First-principles data

| Crystal | Space group | Case | Theory | Remark | Surface energy σ [J/m2] | measured |
|---|---|---|---|---|---|---|
| AcIr3Ga2 | P6/mmm | (20-21) surface | r2SCAN | - | 1.56 | - |
| Hf4GaAlC2 | P-6m2 | (0001) surface | r2SCAN | - | 2.07 | - |
| GeSi2O6 | C2 | (001) slab | r2SCAN | - | 0.59 | - |
| Sn2Th | Cmcm | (131) slab | r2SCAN | - | 0.98 | - |
| Rh2Pt5 | C2/m | (111) surface | r2SCAN | - | 2.09 | - |
| TiNb7 | I4/mmm | (001) surface | PBEsol | - | 2.38 | - |
| Sn6NiBa2 | Amm2 | (011) slab, no spin | r2SCAN | - | 0.54 | - |
| RuZr3O | Cmcm | (010) slab | r2SCAN | - | 1.43 | - |
| Cd3Se2S | Cc | (33-1) slab | r2SCAN | - | 0.40 | - |
| barium fluoride | P6_3/mmc | (10-10) slab | r2SCAN | perhaps lowered by a distortion | 0.39 | BaF2 (Fm-3m): surface energy = 0.28 J/m² (single crystal, solid-vapour) |
| Ti2Si | P-62m | (10-10) slab | r2SCAN | - | 2.47 | - |
| AlB2-type Ga2Ca | P6/mmm | (11-22) slab | r2SCAN | - | 0.98 | - |
| Au7Rb3 | Cmmm | (110) slab | r2SCAN | - | 0.41 | - |
| calcium nitride chloride | R-3m | (10-17) slab | r2SCAN+rVV10 | - | 0.78 | - |
| Chevrel-phase Mo3Te4 | - | (2-1-13) slab | RPBE | - | 0.19 | - |
| Nb3Mo3SnSi | R3 | (10-14) surface | r2SCAN | - | 2.46 | - |
| Nd2CoC | Immm | (015) surface | r2SCAN | - | 1.01 | - |
| Ru7B3 | P6_3mc | (21-30) slab | PBEsol | - | 3.07 | - |
| SbTe5 | P2/m | (111) slab | r2SCAN+rVV10 | - | 0.30 | - |
| SnAg2Te2Se | Cmc2_1 | (100) slab | r2SCAN+rVV10 | - | 0.25 | - |
| Nb2Mo | I4/mmm | (112) surface | r2SCAN | - | 2.71 | - |
| V2InN | P63/mmc | (10-12) surface | r2SCAN | - | 1.63 | - |
| Cu5IrLa3 | P-6m2 | (0001) slab | r2SCAN | - | 0.98 | - |
| Heusler GaTaCo2 | - | (110) slab | r2SCAN+rVV10 | - | 2.90 | - |
| Sb3Te | Cmcm | (001) slab | r2SCAN+rVV10 | - | 0.37 | - |
| NbLaGe3 | P6_3/mmc | (11-20) slab | r2SCAN+rVV10 | - | 1.42 | - |
| AlMg2AgS4 | I-42m | (101) slab | r2SCAN | - | 0.66 | - |
| famatinite Cu3SbS4 | - | (102) slab | r2SCAN+rVV10 | - | 0.48 | - |
| Al4SiC4 | Pnma | (101) slab | r2SCAN | - | 2.09 | - |
| ZnK2SiTe4 | I-42m | (100) slab | r2SCAN+rVV10 | - | 0.33 | - |
| stannite Cu2HgGeS4 | I-42m | (001) surface | r2SCAN+rVV10 | may be polar | 1.13 | - |
| AlCu | Pm-3m | (110) slab | r2SCAN | - | 0.83 | - |